DFT results

According to r2SCAN, NaLa₁₂Sn₂VO₂₄ in R3 has a mass density of 5.72 g cm⁻³, an energy above the lowest-energy combination of other phases of 109 meV per atom and a cohesive energy of 6.42 eV per atom.

At the r2SCAN level, Co₈NiCu₆ in P-3m1 shows a shear modulus of 82 GPa and an E of 215 GPa.

According to r2SCAN, NaHg in Pm-3m has a mass density of 7.47 g cm⁻³, an energy above the lowest-energy combination of other phases of 14 meV per atom, a cohesive energy of 1.02 eV per atom and an electronic DOS g(E_F) of 0.42 per eV per atom.

At the r2SCAN+rVV10 level, SrBi₂O₄ in Pbam shows a magnetization M of 0.00 μ_B/atom.

According to r2SCAN, RbGa₃O₅ in Pmma has a mass density of 5.67 g cm⁻³, an energy above the lowest-energy combination of other phases of 31 meV per atom and a cohesive energy of 4.64 eV per atom.

According to a calculation of effective masses (r2SCAN on HSE06's structure, without spin-orbit coupling), ZnSiN₂ in P3m1 has a DOS effective mass of electrons m_de of 0.27 m₀, a valence-band DOS effective mass of 4.14 m₀, an average hole effective mass of 1.40 m₀, a minimum CB to CB+1 separation ΔE_min around the CBM of 3.21 eV, an electron effective mass in the lightest direction of 0.27 m₀ and a heaviest principal electron mass of 0.30 m₀.

According to r2SCAN, KLu₂Sc₃Ir₄Au₂ in P4/mmm has a magnetization M of 0.00 μ_B/atom.

At the r2SCAN level, SrMo2O7 in R-3m shows a mass density of 2.37 g cm⁻³, an energy above the lowest-energy combination of other phases of 71 meV per atom and a cohesive energy of 5.71 eV per atom.